* Tm13Te20 in P2/m, neutral Te vacancy, Te-rich: r2SCAN+rVV10 formation energy 1.00 eV
* cubic Sr13Nd3Al8Ta8O48 in F-43m, cubic, neutral oxygen vacancy (VO), oxygen-rich environment: r2SCAN+U formation energy 6.23 eV
* Ca2LaAgAsBr5 in P-3m1, neutral Br vacancy, Br-rich: r2SCAN+rVV10 formation energy 4.10 eV
* tetragonal AcVO4 in I4_1/amd, tetragonal, neutral oxygen vacancy (Vac_O), oxygen-rich environment: r²SCAN formation energy 5.72 eV
* tetragonal Ti33Ge2Si13 in I422, tetragonal, neutral titanium vacancy (VTi), titanium-rich environment: r²SCAN formation energy -0.18 eV
* rhombohedral Hf15TiO9N15 in R3, rhombohedral, neutral nitrogen vacancy (VN), nitrogen-rich environment: r²SCAN formation energy 4.23 eV
* orthorhombic FeNiPt in Pnma, orthorhombic, neutral iron vacancy (VFe), iron-rich environment: r²SCAN formation energy 2.09 eV
* AgSbSiO5 in C2/c, neutral O vacancy, O-rich: r²SCAN formation energy 3.22 eV